First-principles data

Compound & System & Method & Remark & Result \\
\hline
adsorbed RuO(OH) + adsorbed H → adsorbed RuO + adsorbed H$_2$O on Ru/Si-terminated CsCl-type RuSi(110) & - & r²SCAN+rVV10//rev-vdW-DF2 & this method puts whole depositions too far uphill & reaction energy (each species adsorbed separately) 0.64 eV \\
gaseous PtI3⁺ & triplet, rearranged, cation of: platinum triiodide & ωB97X-D3(BJ) & a ground state's spin is unsure & shortest Pt-I distance 2.465 Å \\
MeSO3H adsorbed on Mo(110), with half a layer of O in threefold hollows (2×1) & non-dissociative adsorption, θ = 0.89 nm⁻² & vdW-DF2 & at best metastable, as a reacted form is lower in r2SCAN+rVV10 & shortest bond from adsorbate O to surface Mo 2.38 Å \\
gas-phase reaction Al(CH3)2Br → Al(CH3)2 + Br & - & a collision-limit estimate on r²SCAN-D4//PBE0-D3(BJ) with Lindemann falloff & not checked against measurements & log10 of an upper bound on the rate constant in s⁻¹ (300 °C, in 100 Pa of N2) -23.6 \\
bare rutile SnO2(110) & ordered monolayer of the thiol C4H10S (R-SH → RS* + H*, R = butyl, H* on a surface anion) & rev-vdW-DF2 & not checked against measurements; sensitive to the slab's thickness; a small difference, which magnifies errors & reaction energy per added molecule (on going from 2.33 to 3.11 per nm², negative if favourable) -1.5 eV \\
InGaZnO$_4$ in the amorphous phase & O atom (neighbours Zn at 2.09 Å (which has 4 O), In at 2.10 Å (4 O), In at 2.29 Å (6 O), In at 2.34 Å (6 O); H at 2.17 Å; 2.17 Å from the defect) at interstitial H (charge 0; as H on metal; nearest metals Zn at 1.7 Å, In at 2.1 Å, In at 2.7 Å, In at 3.1 Å and Ga at 3.3 Å) & DFT-r2SCAN & a learned potential made the glass; the structure isn't a minimum in HSE06; this form is never the stable one in HSE06 & net s spin on the atom (in its PAW sphere) 0.007 electrons; net p spin on the atom (in its PAW sphere) 0.167 electrons \\
substitutional nitrogen impurity (N_O) in amorphous In-Ga-Zn-O of composition In:Ga:Zn = 2:3:1 & fourfold-coordinated O site, originally 1.91 Å from Ga, 1.95 and 1.98 Å from two Zn, 2.20 Å from In, Fermi level at the bottom of the conduction band, ½N$_2$ and ½O$_2$ as references & DFT-r2SCAN & a learned potential made the glass; not checked against measurements, and a related check on crystals missed; a single hole may be bound too weakly; one site in one model & formation energy (charge 0) 4.50 eV \\
the reaction CCHCH2CHCCH2CH2CO* → CCHCH2CHCCHCH2CO* + H* on Ir(111) & - & rev-vdW-DF2 & this method missed its lab check & activation barrier from the adsorbed reactant 0.97 eV \\